Calculated properties

crystal & system & theory & remark & NQCC C_Q for ¹⁷O [MHz] \\
\hline
underdense amorphous InGaZnO$_4$ of density 4.75 g/cm³ & O atom (bonded to 1 In, 1 Ga and 1 Zn; 3.30 Å from the defect) at interstitial H (charge -1; as a hydroxyl; nearest metals Ga at 2.4 Å, Zn at 2.6 Å, In at 2.6 Å, Ga at 3.0 Å and Ga at 3.1 Å) & HSE06 on r²SCAN geometries & such values missed their lab check; a learned potential made the glass; metals trap two of the electrons, and in HSE06 such forms are almost never as stable as charge +1; includes a lasting rearrangement of the glass & 3.69 \\